amorphous ternary oxide containing indium and gallium in a mole ratio of 1 to 5, O atom (bonded to 1 In and 2 Ga; 2.85 Å from the defect) at an O vacancy holding one H (charge -1; as H on metal; the missing O was bonded to 1 In and 2 Ga; nearest metals Ga at 1.4 Å, Ga at 1.6 Å, In at 2.4 Å, Ga at 2.9 Å and Ga at 3.4 Å) / LAK on r²SCAN geometries (remark: such values missed their lab check; a learned potential made the glass; metals trap two of the electrons, and in HSE06 such forms are almost never as stable as charge +1) / NQCC C_Q for ¹⁷O 5.49 MHz
the reaction Ti(CH3)2(Cp)* → Ti(CH3)(Cp)* + CH3* on Si-terminated TiSi(210) (axes b < c < a) / r²SCAN+rVV10//rev-vdW-DF2 (remark: the same calculation in rev-vdW-DF2 missed its lab check) / Ea from the adsorbed reactant 0.62 eV
amorphous ternary oxide containing gallium and zinc in a mole ratio of 1 to 2, Ga atom (with a share of the trapped electrons; neighbours O at 1.87, 1.89 and 1.93 Å; nearest metal Zn at 2.43 Å; 4.1 Å from the defect) at interstitial H (charge -1; as a hydroxyl; nearest metals Ga at 2.3 Å, Zn at 2.4 Å, Zn at 2.6 Å, Zn at 2.7 Å and Zn at 3.0 Å) / r²SCAN ΔSCF (remark: not checked against measurements; a learned potential made the glass; metals trap two of the electrons, and in HSE06 such forms are almost never as stable as charge +1; includes a lasting rearrangement of the glass; without the cell's charged background, about 0.2 eV higher per unit of positive charge) / EB(Ga 2p) − ⟨EB(Ga 2p, defect-free film)⟩ -0.96 eV
corundum (Al2O3), Ni interstitial, overall spin moment 1 μB when the defect charge is +1, 0 μB when it is 0 / DD-r²SCAN / configuration coordinate displacement ΔQ for the +1/0 transition 6.70 amu^½ Å / ΔR_max between charge states +1 and 0 0.80 Å
cubic BAs [F-43m, No. 216], pair made of the H interstitial and Si replacing As, charge 0, Cs symmetry, local vibrational mode: the 7th highest of 9, in a phonon gap / r²SCAN / fraction of the mode's kinetic energy on a B atom 1.22 Å from the defect's H atom 0.57 / proportion of the vibrational mode's kinetic energy localised on the hydrogen of the defect 0.15 / squared amplitude of the normalized mass-weighted eigenvector on a nearby As atom (larger value of 2 such atoms) 0.09 / proportion of the vibrational mode's kinetic energy localised on the silicon of the defect 0.06 / normalised kinetic energy distribution (KED) weight of the As atom contributing less to the mode out of 2 nearby 0.02
zincblende GaAs, pair made of an As vacancy defect and S replacing As, overall spin moment 1 μB when the defect charge is +1, 0 μB when it is 0 / r²SCAN + one-dimensional multiphonon theory with HSE06 coupling (remark: one charge is never the lowest (negative U); one vibration describes it poorly; such values missed their lab check badly, and real capture can be far faster) / hole trapping cross-section at 300 K, direct multiphonon mechanism, trap charge 0 before capture 7e-16 cm²
F_O in amorphous In-Ga-Zn-O (In:Ga:Zn = 3:1:1), 3-fold O site, pre-defect bonds to In of 2.06/2.06/2.17 Å / HSE (remark: a learned potential made the glass; not checked against measurements; one site in one model; one of its charges may have a lower form; it settled at another place or with other bonds; includes a lasting rearrangement of the glass) / (1+/1-) CTL below the CBM -0.58 eV
gaseous OsO2, name: osmium dioxide / binary-encounter-Bethe (BEB) theory on Hartree-Fock orbitals with an ωB97M-V threshold (remark: not checked against measurements) / total electron impact ionisation cross-section at 12 eV 0.153 Å² / total electron impact ionisation cross-section at 15 eV 0.667 Å²
H2 adsorbed on the H-precovered (13.8 nm⁻²), Al/Rh-terminated RhAl(110) surface, periodic surface cell of 1.01 square nanometres / RPBE//rev-vdW-DF2 (remark: the same calculation in rev-vdW-DF2 missed its lab check on clean surfaces) / adsorption energy E_ads (negative = bound) 0.01 eV
bixbyite Y2O3(111) with a fluorinated surface holding 9.3 F per nm², etch step *YF3 + HF(g) → *YF3-F + H (on 1 O), where F is shared with Y (HF splitting its H-F bond), lateral cell size: 1.94 nm² / HSE06-D3(BJ)//r²SCAN+rVV10 (remark: not checked against measurements; the surface has many forms, and lower ones may exist) / reactant adsorption energy (negative if bound) -0.79 eV / ΔE (separated reactants → product) 0.08 eV
bilayer of GaSe-type GaInSe2 (Se-In-Ga-Se from the bottom) on SnSe2 in AbC AccA stacking, stacking sequence read from the bottom up, capital letters denote anions, lattice-matched by strain / HSE06-D3(BJ) on r²SCAN+rVV10 geometries (remark: not checked against measurements) / electrostatic potential step Δφ across the slab (vacuum above minus below) 324.3 mV
hexagonal ZrB2 [P6/mmm, No. 191], Mn replacing Zr, chemical potentials bounded by the elemental phases or spontaneous vacancy formation, competing compounds not considered / optB86b-vdW on r²SCAN geometries (remark: not checked against measurements; may not be converged with the cell's size) / defect formation energy of dissolved Mn, Zr-rich chemical potentials, bulk Mn reference 3.52 eV / defect formation energy of dissolved Mn, B-rich chemical potentials, bulk Mn reference 0.36 eV
monoclinic ZrO2, Mo replacing Zr, charge 0, spin 1, about C1 symmetry, nucleus: Zr with 7 O at 2.05 to 2.28 Å, 3.43 Å from the atom with the most spin / PBEsol on HSE06 geometries / spin-up minus spin-down electron count in the atom's Voronoi cell 0.010 electrons
alpha-GeSe, Ba replacing Ge, chemical potentials referenced to the elemental phases / rev-vdW-DF2 with HSE06 band edges (remark: not checked against measurements) / midgap formation energy -3.26 eV / most stable charge state with the Fermi level at midgap 0.00 e
amorphous La2O3 on amorphous HfO2, O atom (bonded to 3 La at 2.29 to 2.57 Å; 2.2 Å from the defect's centre; 5.2 Å into the amorphous La2O3 from the interface) at an O vacancy (charge +2; 3.5 Å into the amorphous La2O3 from the interface) in a stack / PBEsol ΔSCF on HSE06 geometries (remark: atoms' shifts narrowly missed their lab check; one small model of the interface; includes a wider rearrangement of the stack) / O 1s core-electron binding energy shift (ΔCEBE), zeroed at the interior average of the amorphous La2O3 film without the defect -0.15 eV / initial-state contribution to the O 1s core-level shift relative to the mean line position inside defect-free amorphous La2O3 -0.01 eV / final-state contribution to the O 1s core-level shift relative to the mean line inside defect-free amorphous La2O3 -0.14 eV
cubic InAl3P4 [P-43m, No. 215], Re replacing In, alloy with ordered site occupancies, growth conditions best suited to forming the defect, μ_Re − μ_Re(elemental) = -0.13 eV, μ_In − μ_In(elemental) = -0.1 eV / r²SCAN with HSE06 band edges (remark: not checked against measurements) / midgap formation energy 2.72 eV